[SCAN] hexagonal vanadium disilicide: density of states within about 0.2 eV of the Fermi energy = 0.550 states/eV per atom
[WC] GeSiC [Imm2], +3% uniaxial strain along [100]: density of states within about 0.2 eV of the Fermi energy = 0.062 states/eV per atom
[N12] CuIr2Y2 [Immm]: density of states within about 0.2 eV of the Fermi energy = 0.585 states/eV per atom
[r2SCAN meta-GGA] hafnium digermanide [Cmcm], -2% uniaxial strain along [001]: density of states within about 0.2 eV of the Fermi energy = 0.281 states/eV per atom, energy difference ΔE with respect to the unstrained lattice = 4.432 meV per atom, tension-positive uniaxial stress = -3.904 GPa
[r2SCAN meta-GGA] MgZr2Rh [P4mm], +1% uniaxial strain along [110]: density of states within about 0.2 eV of the Fermi energy = 0.464 states/eV per atom, mean magnitude of the group velocity on the Fermi surface = 4.223 10⁵ m/s, energy difference ΔE with respect to the unstrained lattice = 0.730 meV per atom, tension-positive uniaxial stress = 1.243 GPa
[HSE06 hybrid DFT] Zr2As [I4/mmm]: density of states within about 0.2 eV of the Fermi energy = 0.487 states/eV per atom
[DFT-LDA] PtMgSrGe2 [I-4m2], +2.25% biaxial strain in the (001) plane: density of states within about 0.2 eV of the Fermi energy = 0.374 states/eV per atom
[vdW-DF3-opt1] Ag2Si [P4/nmm]: density of states within about 0.2 eV of the Fermi energy = 0.396 states/eV per atom